Computed values

Compound	Space group	Case	Method	Remark	Result	measured
HfAl₂MgO₆	#146	on the lattice of MgGa2HfO6	DFT-PBEsol	without LO-TO splitting	highest optical phonon frequency at Γ 636 cm^-1	-
CuIrWMo	#22	-	DFT (r2SCAN)	-	V/N 14.3 Å3/atom	-
alpha-PbO	P4/nmm	+1.5% uniaxial strain along [001]	r²SCAN+rVV10	doubtful: the pseudopotential, basis or grid may have caused an error	c lattice constant 5.064 Å	unstrained PbO (red, tetragonal, P4/nmm): c = 5 Å (X-ray diffraction)
ZrAs2O6F2	P-3m1	-	PET-OMAD-S+D3(BJ) (machine-learned potential)	without LO-TO splitting	highest optical phonon frequency at Γ 996 cm^-1	-
NbTl₃O₄	#44	-	DFT-PBEsol	-	aggregate shear-wave velocity V_S 1.188 km s⁻¹; Debye temperature from elastic constants 143.2 K	-
InSc₂YN₄	#99	-	PET-OMAD-S+D3(BJ) (machine-learned potential)	without LO-TO splitting	highest optical phonon frequency at Γ 622 cm^-1	-
Cd4Zn2Se2Te3S	P1	+2% biaxial strain in the (100) plane, other dimensions held	DFT (r2SCAN)	-	strain-induced change in total energy 8.070 meV/atom; mean in-plane stress σ_∥ (positive = tensile) 2.131 GPa	-
AgZn	#166	on the lattice of AuAg	DFT-PBEsol	-	ρ(300 K) 8.1 μΩ cm	unstrained AgZn (phase not stated): resistivity = 6.2 μΩ cm (298 K)
Rh₃Pt	#221	-	DFT (r2SCAN)	-	electronic DOS in a window of about ±0.2 eV centered on the Fermi energy 1.522 states/eV per atom; ⟨v_F⟩ 4.295 10⁵ m/s; ħω_p (directional average) 9.532 eV; direction-averaged ρλ 3.284 10⁻¹⁶ Ω m²	-
Al₂GaZnMg	#107	-	SCAN	-	theoretical band gap 0.00 eV	-
Ni₂NbTi₃	#42	-	DFT (r2SCAN)	-	enthalpy of formation -0.27 eV atom⁻¹	-
AuY	#194	-	DFT (r2SCAN)	-	electronic DOS in a window of about ±0.2 eV centered on the Fermi energy 0.589 states/eV per atom	-